DFT results

With vdW-DF2, we obtain for AlMe3 adsorbed on bare β-Mo2N(001) (coverage 0.69 per nm², intact) (remark: the same calculation in r2SCAN+rVV10 missed its lab check; the surface is metastable, as it has a lower form) an adsorption energy relative to ½ Al2Me6 of -1.04 eV. With r2SCAN+rVV10, we obtain for polar orthorhombic (Pca21) HfO2 ((011) film at +2% biaxial strain, lowest unconstrained path found for polarization reversal in 32 formula units) a volume per cation at the transition state of 33.66 Å^3 and a calculated E$_{gap}$ (at the transition state) of 4.94 eV. With PBEsol ΔSCF on r2SCAN+rVV10 geometries, we obtain for an In atom (bonded to 3 I) of gaseous indium triiodide (InI3) (isolated molecule) (remark: its lab check passed, but lacked some of these elements) an In 3d5/2 binding energy shift relative to In bonded to 3 C in gas-phase trimethylindium of 1.78 eV. Calculations on the transition state of the gas-phase ligand exchange Ru(EtCp)(dmpd) + Al(CH3)3 → Ru(EtCp)(CH3) + Al(dmpd)(CH3)2 (singlet path, step 1 of 2; dmpd: 2,4-dimethylpentadienyl) with ωB97X-D3(BJ) yield a d(Al–C) for the bond formed by the reaction of 2.33 Å and an aluminum-carbon bond order from Mayer analysis for the bond that the reaction forms of 0.48. Calculations on WCl5 adsorbed on chlorinated rutile TiO2(110), with 2.6 terminal Cl and 2.6 bridging Cl per nm² (coverage 0.87 per nm², intact) with RPBE-D3//r2SCAN+rVV10 (remark: not checked against measurements; the gap nearly closes, so it's sensitive to the cell and method; depends on the slab's thickness) yield an electronic adsorption energy ΔE$_{ads}$, exothermic negative of -0.89 eV. With LAK on r2SCAN geometries, we obtain for an In atom (bonded to 6 O; 3.43 Å from the defect) at an O vacancy (charge +2; the missing O was bonded to 1 In and 2 Ga; nearest metals Ga at 2.0 Å, In at 2.1 Å, Ga at 2.3 Å, Zn at 2.7 Å and In at 3.4 Å) in amorphous phase of In-Ga-Zn-O with 3:1:1 cation stoichiometry (remark: such values missed their lab check, which had only other elements; a learned potential made the glass) a nuclear quadrupole interaction constant C_Q(¹¹⁵In) of -205 MHz. Calculations on an added O atom (bonded to 2 Ti at 1.94 to 2.03 Å and 1 Hf at 1.99 Å; 1.7 Å into the monoclinic HfO2(010) from the electrode's outer plane) at interstitial O (1.7 Å into the monoclinic HfO2(010) from the electrode's outer plane) in a stack of TiN(001)/monoclinic HfO$_2$(010)/TiN(001) capacitor with excess oxygen (3.7 atoms/nm²) with LAK ΔSCF on r2SCAN geometries (remark: atoms' shifts narrowly missed their lab check; one small model of the interface; includes a wider rearrangement of the stack; the shift's zero is unsure by a few tenths of an eV) yield an O 1s core-level binding-energy shift ΔE$_B$ from the mean peak position 3 to 5.5 Å from the metal in monoclinic HfO$_2$(010) with the defect absent of -0.90 eV. Calculations on Ti(NH$_2$)(HF)F$_3$(ads) → Ti(NH$_2$)F$_3$(ads) + HF(ads) on mixed-terminated (N/Ti) TiN(100) with r2SCAN+rVV10//rev-vdW-DF2 (remark: the same calculation in rev-vdW-DF2 missed its lab check; freeing the products takes more than this barrier; a reactant or product has no intact minimum) yield an activation energy from the adsorbed reactant of 0.24 eV. Calculations on a Hf monovacancy in hafnon (HfSiO$_4$) (charge -1, spin 1/2, about C1 symmetry, nucleus: Hf with 8 O at 2.10 to 2.26 Å, 4.55 Å from the atom with the most spin) with DD-PBE0 on HSE06 geometries (remark: this charge is never the stable one) yield a net spin within the atom's Voronoi cell of 0.000 electrons. With r2SCAN+rVV10, we obtain for the reaction Zr* + 4 F* + H2(g) → Zr vacancy + ZrHF3(g) + HF(g) at a top Zr atom (originally bonded to already come out onto the surface, 6.4 Å from its site, and has 6 F) on m-ZrO$_2$(-111) fluorinated to 18.0 F per nm² (in a rebuilt form of the surface, 1.33 nm² cell) (remark: this method missed its lab check on which materials etch; the surface has many rebuilt forms, and lower ones may exist; the surface is metastable, as it has a lower form) an overall reaction energy per removed atom of 4.78 eV. Calculations on the etch step (*O)SiF3 + Cl2(g) → *OCl + SiClF3(g) (Cl2 breaking the last Si-O back bond; once the site has reacted with 1 HF) on OH-terminated α-quartz SiO$_2$(0001) (geminal silanols, 9.7 OH/nm²) (1.44 nm² cell) with RPBE//r2SCAN+rVV10 (remark: r2SCAN+rVV10 missed its lab check on barriers; a lower path may exist) yield an activation barrier relative to the adsorbed reactants of 3.28 eV, a saddle-point energy relative to the separated-reactant asymptote of 3.39 eV, a transition-state energy relative to the adsorbed products of 2.25 eV and an overall activation energy (maximum energy rise from any state to any later state, desorption included) of 3.39 eV. Calculations on Ru(tmm)(CO)3 adsorbed on Ru(0001) precovered with 3.1 tmm per nm² (1.59 nm² cell, tmm: trimethylenemethane) with RPBE//rev-vdW-DF2 (remark: the same calculation in rev-vdW-DF2 missed its lab check on clean surfaces) yield an adsorbate binding energy (negative = attractive) of 0.37 eV. With ωB97M-V//ωB97X-D3(BJ), we obtain for gaseous TaF4(OtBu) (name: (tert-butoxo)tetrafluorotantalum) a C(2p) character of the hole left by vertical ionisation of 43 %, an O(2p) character of the hole left by vertical ionisation of 37 %, a H(1s) character of the hole left by vertical ionisation of 8 %, a F(2p) character of the hole left by vertical ionisation of 6 % and an rms radius of the hole orbital for vertical ionization of 1.8 Å. With ωB97X-D3(BJ), we obtain for gaseous Ge(OMe)4⁻ (doublet, anion of: tetramethoxygermane) a zero point energy (ZPE) of 4.513 eV. Calculations on CH$_3$Cl on the Ni/Si-terminated (111) surface of NiSi with RPBE//rev-vdW-DF2 (remark: the same calculation in rev-vdW-DF2 missed its lab check) yield an adsorbate binding energy (negative = attractive) of 0.12 eV and a formation energy taking CH$_4$(g), HCl(g) and H$_2$(g) as reference states of 1.06 eV. With r2SCAN meta-GGA, we obtain for the Σ67 (337)[1-10] symmetric tilt grain boundary in rock-salt TaC a distance from the centre of the largest interstitial void to the nearest atomic nucleus of 2.20 Å. Calculations on Nb in Im-3m (in shear on (123) along [11-1], other stresses relaxed) with r2SCAN meta-GGA (remark: the structure may change to another form before the highest stress) yield a true shear stress τ at γ = 1.92% of 0.35 GPa, a true shear stress τ at γ = 2.4% of 0.34 GPa, a true shear stress τ at γ = 3.5% of 0.71 GPa, a true shear stress τ at γ = 7% of 1.99 GPa, a true shear stress τ at γ = 10.5% of 3.22 GPa and a true shear stress τ at γ = 14% of 4.91 GPa. With r2SCAN+rVV10, we obtain for the reaction La-O + NH3 → La-NH2 + H-O of one molecule with one La-O bond in amorphous LaAlO3 (at one 2.45 Å bond picked as typical, with the attacked La bonded to 6 O, and the leaving O to 1 Al and 3 La at angles of 99°, 112° and 121° to the bond, at the transition state) (remark: a learned potential made the glass; other bonds change too; the attacked bond doesn't fully break; a higher saddle may lie on the way) a ν$_{imag}$ (rest of the glass frozen) of 83 cm⁻¹, a leaving-group distance d(La–O_lg) at the attacked La of 2.70 Å, an internuclear distance r between the attacked lanthanum and the nitrogen of the attacking molecule of 2.57 Å, a N(molecule)–H(transferred) distance of 1.34 Å and a distance d(O–H) between the leaving and transferred atoms of 1.13 Å. Calculations on Si–O bond cleavage in SiH(OSiH$_3$)$_2$–OSiH$_3$ (HSQ cluster model) by HF in aqueous solution (3 further explicit waters, etchant at 1 mol/L, associative path) with r2SCAN-D4/SMD//B3LYP-D4 (remark: this method missed its lab check) yield a Gibbs free energy of the reactant complex relative to the separated reactants at 25 °C of 35.6 kJ mol⁻¹, a ΔG at 25 °C from the separated reactants to the first transition state (Si–F bond formation with hydrogen transfer) of 53.8 kJ mol⁻¹, a relative free energy ΔG of the adduct IM1 at 25 °C (separated reactants taken as zero) of 43.4 kJ mol⁻¹, a free energy of intermediate 2 (an adduct) with respect to the isolated reactants at 25 °C of 44.9 kJ mol⁻¹, a free energy of the third transition state (Si-O bond breaking) with respect to the isolated reactants at 25 °C of 48.1 kJ mol⁻¹ and a free energy of the product complex with respect to the isolated reactants at 25 °C of 26.8 kJ mol⁻¹. With r2SCAN+rVV10 with HSE06 band edges, we obtain for H on N's site in h-BN in P63/mmc (in the growth that favours it most, with chemical potentials relative to the elements of -0.71 eV for H and -2.81 eV for N) (remark: not checked against measurements) a defect formation energy at the valence band maximum (q = +2) of 1.87 eV, a defect formation energy at the valence band maximum (q = +1) of 3.45 eV, a defect formation energy at the valence band maximum (q = 0) of 4.68 eV, a defect formation energy at the valence band maximum (q = -1) of 9.59 eV and a defect formation energy with E$_F$ halfway between the VBM and CBM of 4.68 eV. Calculations on the gas-phase dissociation Rh(EtCp)(C2H4)2⁺ → Rh(EtCp)(C2H4)⁺ + C2H4 with ωB97M-V//ωB97X-D3(BJ) (remark: not checked against measurements) yield an energy change on dissociation at 0 K of 1.36 eV. Calculations on the Σ83 (119)[1-10] symmetric tilt grain boundary in fcc Al with LAK + Landauer transport (remark: the same calculation in r2SCAN missed its lab check) yield an area-specific resistance of 0.310 fΩ m², an average electron reflection coefficient of 30.8 % and a ballistic Landauer conductance per unit area of 0.9942 ×10¹⁵ S/m². Calculations on N-doped amorphous In-Ga-O (one N_O, In:Ga = 1:2) (charge -1, as a nitride ion, with N bonded to Ga at 1.97 Å, Ga at 1.99 Å, Ga at 2.06 Å, In at 2.20 Å) with r2SCAN meta-GGA (remark: a learned potential made the glass) yield a highest harmonic LVM wavenumber of the defect in a rigid host of 588 cm⁻¹ and a Bader partial charge on that nitrogen of -1.59 e. Calculations on a surface Mo atom (bonded to H and 10 Mo, and to C of the adsorbate; level with the adsorbate-free surface's top heavy atom; one of 3 alike) beside intact adsorbed Mo(C6H6)2 on clean Mo(110) (coverage 0.89 per nm²) with r2SCAN+rVV10 (remark: partly dissociated, with a bond stretched by over 18%; at best metastable, as a reacted form is lower) yield a Mo–H bond length of 2.14 Å, a minimum bond distance r$_{min}$(Mo–Mo) of 2.62 Å, a largest bonded Mo–Mo distance of 3.28 Å and a bond length between surface Mo and adsorbate C of 2.14 Å.